rocksalt SrO/BaO (110) superlattice, alternating 2 and 2 cation planes, zero stress by r2SCAN+rVV10 (remark: not checked against measurements) -> energy relative to 0.5 rock-salt SrO + 0.5 rock-salt BaO 44.4 meV per formula unit